DFT results

With r²SCAN+rVV10, we obtain for Mn7Sb2S10 [C2, #5] a magnetic moment of 0.0 μB per atom.

Calculations on Rb2C2 [P-62m, #189] with r²SCAN yield a magnetic moment of 0.0 μB per atom.

With r²SCAN, we obtain for CsBaBi [P4/nmm, #129] a calculated band gap of 1.0 eV.

Calculations on LiTa2MoH6 [C2/m] with r²SCAN yield a magnetic moment of 0.0 μB per atom.

With HSE06+D3, we obtain for HBr2 [P-1, #2] a magnetic moment of 0.0 μB per atom.

Calculations on TlAsTeO6 [Imma, #74] with HSE06 yield a calculated least direct gap of 2.80 eV.

Calculations on AgFePdF6 [P312, #149] with r²SCAN+U yield a density of 4.91 g/cm³ and an energy above competing phases of 37 meV/atom.

With PBE, we obtain for LaNi2 [P6/mmm, #191] a shear modulus of 24 GPa and a Young's modulus of 66 GPa.

Calculations on Ba2CeSnO6 [C2/m] with r²SCAN yield a calculated band gap of 2.6 eV.

With r²SCAN, we obtain for Ni2CuZn [P4/mmm, #123] a shear modulus of 65 GPa and a Young's modulus of 174 GPa.

With HSE06, we obtain for CaCdP8 [P1, #1] a calculated band gap of 1.1 eV.

Calculations on Heusler LiAg2Sn [Fm-3m, #225] with r²SCAN yield a calculated band gap of 0.0 eV.